DFT results

Ta3CN2 (space group Amm2); PET-MAD-S 1.6 (machine-learned potential); enthalpy of formation -1.00 eV/atom
Cu5AuSn2 (space group Amm2); GGA-PBE; enthalpy of formation 0.01 eV/atom
Ta2MoCo (space group Fm-3m); GGA-PBEsol (remark: doubtful: it includes the strain energy of another functional's geometry); enthalpy of formation -0.13 eV/atom
TlInS2 (space group I222); r²SCAN; enthalpy of formation -0.47 eV/atom
TiSi2O6 (space group C2); SevenNet-0 (machine-learned potential); enthalpy of formation -2.91 eV/atom
Sb2Se2Te (space group R3m), atomically thin sheet, 1 layer; DFT-LDA (remark: doubtful: it includes the strain energy of another functional's geometry); enthalpy of formation -0.15 eV/atom
NbMoSe4 (space group Pmma); PET-MAD-S 1.6 (machine-learned potential) (remark: doubtful: it includes the strain energy of another functional's geometry); enthalpy of formation -0.85 eV/atom
L21 MnFe2Si; GGA-PBEsol; enthalpy of formation -0.39 eV/atom